First-principles data

Task: estimate the LAK + Landauer transport result for O in the Σ = 5 (210) symmetric tilt boundary of fcc Cu, tilt axis [001] (interstitial impurity, 3.5 impurity atoms per nm²) (remark: the same calculation in r2SCAN missed its lab check on pure metals' clean boundaries).
Answer: increase in resistance-area product over the clean boundary 0.477 fΩ m², specific resistance 0.623 fΩ m², mean electron reflectivity 41.8 % and G/A (Landauer) 0.6714 ×10¹⁵ S/m²

Task: estimate the HSE06 (partly with r2SCAN force constants) + T-matrix and Boltzmann transport result for As on Ge's site in rutile GeO2 in P42/mnm (charge +1, no free-carrier scattering, averaged over directions) (remark: the same calculation in r2SCAN missed its lab check on dopants that give free carriers; the defect's scattering is probably a little low; the change in the bonds probably reaches beyond the atoms calculated).
Answer: lattice heat conductivity for 1 × 10¹⁷ defects per cubic centimetre at 300 K 52.5 W/(m·K), lattice thermal conductivity at 300 K for a defect concentration of 1 × 10¹⁸ cm⁻³ 52.4 W/(m·K), phonon contribution to the thermal conductivity at 300 K with 1 × 10¹⁹ defects per cm³ 52.3 W/(m·K), κ_latt(300 K) at a defect concentration of 1×10²⁰ cm⁻³ 50.6 W/(m·K) and κL at 300 K with 1 × 10²¹ defects/cm³ 40.6 W/(m·K)

Task: estimate the B2GP-PLYP-D3(BJ)//ωB97X-D3(BJ) result for the dipolar dissociation (DD) channel e⁻ + OCH₂CF₃ → H⁻ + [CF₃CHO]⁺ + e⁻ (gas phase) (parent molecule: 2,2,2-trifluoroethoxyl radical) (remark: not checked against measurements).
Answer: 0 K thermochemical threshold energy 11.56 eV

Q: What does RPBE give for MoSi₂ in No. 139 (C11b crystal, pulled along [100], hydrostatic confining pressure held at 8 GPa, other stresses relaxed, stress and strain exclude the hydrostatic preload) (remark: not checked against measurements; in r2SCAN an instability sets in before the peak)?
A: The ideal tensile strength (first maximum of the true stress) is 38.0 GPa and the ε_eng at peak tensile stress is 15 %.

Task: estimate the a mean-field microkinetic model on RPBE//rev-vdW-DF2 (worse than guessing on published processes) result for thermal Ru ALD on Ru(0001) with [Ru(tmm)(p-cymene)] as precursor and HCHO as co-reactant (doses: 10 Pa for 2 s then 100 Pa for 10 s, with 5 s purges, cymene: p-cymene, tmm: trimethylenemethane) (remark: this model missed its lab check; the model has no sink for the precursor's carbon, so any that stays limits growth; no growth of Ru, with solid C favoured; that may be false, as this functional puts deposition too far uphill).
Answer: net growth per cycle (GPC) of Ru at 100 °C 0.00 atoms/nm², net growth per cycle (GPC) of Ru at 300 °C 0.00 atoms/nm² and net growth per cycle (GPC) of Ru at 400 °C 0.00 atoms/nm²

Task: estimate the r2SCAN meta-GGA result for the (F_O–V_Ti) defect complex in anatase TiO₂ (in the q = -3 charge state).
Answer: average Bader charge of 2 O atoms 2.1 Å from the defect center -0.99 e, Ti Bader charge (one atom, 2.2 Å from the defect center) 2.32 e, Ti Bader charge (one atom, 2.3 Å from the defect center) 2.31 e, average Bader charge of 2 O atoms 2.5 Å from the defect center -1.01 e, average Bader charge of 4 O atoms 3.1 Å from the defect center -1.18 e and O Bader charge (one atom, 3.5 Å from the defect center) -1.05 e

Task: estimate the LAK on r2SCAN geometries result for an O atom (bonded to 3 In and 1 Zn at 2.06 to 2.30 Å) in amorphous In-Ga-Zn-O (In:Ga:Zn = 3:1:2) (pristine, quenched model 3) (remark: such values missed their lab check; a learned potential made the glass; the sign means little, as η is near 1).
Answer: C_Q (e²qQ/h) of ¹⁷O 2.61 MHz

Task: estimate the r2SCAN+rVV10 result for a top Si atom (originally bonded to 3 O and 1 F) carrying 1 OCH3 (the surface has 1 F fewer) on non-crystalline SiO₂ with 4.1 F atoms per square nanometre (periodic surface cell, 1.45 nm² in area) (remark: one patch of a glass that a learned potential made).
Answer: net Bader charge on the Si atom 3.36 e, total Bader charge of the ligands -0.81 e, outward displacement of the Si atom 0.02 Å, shortest silicon–surface bond length 1.62 Å and remaining surface coordination of the Si atom, ligands excluded 3